triclinic Mg2In4Ga (P1), Sn_In (site 8 of 8), 1/16 substitution
functional: GGA-PBEsol
substitutional energy: -0.06 eV

cubic Ba2GaSn6 (Fm-3m), Ge_Ga, 1/4 substitution
functional: optB88-vdW
remark: doubtful: it includes the strain energy of another functional's geometry
substitutional energy: 0.38 eV

monoclinic MoAl4 (Cm), Pt_Al (site 4 of 7), 1/24 substitution
functional: vdW-DF2
remark: doubtful: this method may have relaxed the cell to another structure than the given one
substitutional energy: -1.10 eV

triclinic W2NCl8 (P-1), O_N, 1/4 substitution
functional: DFT-LDA
remark: doubtful: it includes the strain energy of another functional's geometry
substitutional energy: -1.80 eV

orthorhombic ordered InP0.75As0.25 (Pmm2), Se_As, 1/4 substitution
functional: HSE
substitutional energy: 0.49 eV

TaMo3Se8 (Pmm2), S substituting for Se (site 3 of 4), 1 in 16
functional: rev-vdW-DF2
remark: doubtful: it includes the strain energy of another functional's geometry
substitutional energy: -0.56 eV

monoclinic ordered Mg0.625Zn0.375O (P2/m), Ga_Mg (site 3 of 3), 1/10 substitution
functional: r²SCAN
substitutional energy: 4.52 eV

monoclinic Ti11Sb5 (C2), Bi_Sb (site 1 of 2), 1/10 substitution
functional: HSE
substitutional energy: 1.25 eV

NiAl3 (Pnma), Pd substituting for Ni, 1 in 8
functional: HSE
substitutional energy: -0.40 eV

hexagonal CaRh6As4 (P-6m2), Si_As (9-fold site), 1/12 substitution
functional: MS0
remark: doubtful: it includes the strain energy of another functional's geometry
substitutional energy: -0.99 eV

LiCa3SbO6 (R-3c), Na substituting for Ca, 1 in 12
functional: r²SCAN
substitutional energy: 5.07 eV

tetragonal AgCu8 (I4/mmm), Mg_Ag, 1/5 substitution
functional: mBEEF
remark: doubtful: it includes the strain energy of another functional's geometry
substitutional energy: -0.93 eV